First-principles data

According to HSEsol, BeAl2C2 in Ibca, no. 73 has a formation energy of -0.15 eV per atom. At the r2SCAN+rVV10 level, SrAu2F8 in P4/nnc, no. 126 shows a formation energy of -2.08 eV per atom. At the r2SCANh level, Y8AgIn7O24 in P-1, no. 2 shows a formation energy of -2.68 eV per atom. According to r²SCAN, Li2CaRuSi in P4/nmm, no. 129 has a formation energy of -0.39 eV per atom. According to r²SCAN, Pa4N6Te in I4/mmm, no. 139 has a formation energy of -1.95 eV per atom. According to HSE06, Sr2SbAs3O12 in C2/m, no. 12 has a formation energy of -1.84 eV per atom. According to r²SCAN, Ti6Ta2Co17Al6Si in Fm-3m, no. 225 has a formation energy of -0.52 eV per atom. At the r²SCAN level, La3Ga2CrO9 in C2, no. 5 shows a formation energy of -3.04 eV per atom. At the r2SCAN+rVV10 level, LiPd2ScTe2 in P-4m2, no. 115 shows a formation energy of -0.98 eV per atom. In the lab, Gd2O3 (Ia-3) shows a formation enthalpy of -1819.6 kJ/mol (298.15 K). At the r²SCAN level, cubic Gd2O3 shows a formation energy of -3.72 eV per atom. In the lab, BaF2 (Fm-3m) shows a formation enthalpy of -286.9 kcal/mol (single crystal, 298 K). According to r²SCAN, BaF2 in P4/nmm, no. 129 has a formation energy of -4.13 eV per atom. According to r²SCAN, BeInSiN3 in Cc, no. 9 has a formation energy of -0.90 eV per atom. At the r²SCAN level, Na6WN4 in P42/nmc, no. 137 shows a formation energy of -0.43 eV per atom. According to r²SCAN, NiHg2O in R3m has a formation energy of -0.35 eV per atom. According to r²SCAN, Li3Ba3CaLuHfO9 in C2221, no. 20 has a formation energy of -3.01 eV per atom. According to HSE06, V5O8(PO4)3 in P-4, no. 81 has a formation energy of -2.33 eV per atom. According to r²SCAN, Co2Ni3Zn2Ga2Ge2 in Immm, no. 71 has a formation energy of -0.19 eV per atom. According to HSE06, Li2MgO2 in Pmma, no. 51 has a formation energy of -2.17 eV per atom. According to r2SCAN+rVV10, MgAl2Te4 in Aem2, no. 39 has a formation energy of -0.68 eV per atom. According to HSE06, Bi12Ga11BO48 in Cmmm has a formation energy of -1.11 eV per atom. At the HSE06 level, SnGe4Si3 in P-43m, no. 215 shows a formation energy of 0.06 eV per atom. According to r²SCAN, Ti2IrAg2 in I4/mmm, no. 139 has a formation energy of -0.37 eV per atom. At the r²SCAN level, PbSi31 in I-43m, no. 217 shows a formation energy of 0.04 eV per atom. According to HSE06, Ba3SiO5 in I4/mcm has a formation energy of -2.97 eV per atom. According to r²SCAN, LiCaAlP2 in P2/m, no. 10 has a formation energy of -1.09 eV per atom. According to r²SCAN, NbRh4Ga3 in C2/m has a formation energy of -0.63 eV per atom. According to PBE0, BaGeF6 in R-3m has a formation energy of -3.25 eV per atom. At the r²SCAN level, V3Cd4C2 in R-3m, no. 166 shows a formation energy of -0.31 eV per atom. According to r²SCAN, PmSmF6 in P321, no. 150 has a formation energy of -4.48 eV per atom. At the r2SCAN+rVV10 level, CaPbN in P4/nmm, no. 129 shows a formation energy of -0.61 eV per atom. According to r2SCAN+rVV10, Na3SbO in P-1, no. 2 has a formation energy of -1.05 eV per atom. According to r²SCAN, NiCuP6 in Pn-3, no. 201 has a formation energy of -0.17 eV per atom.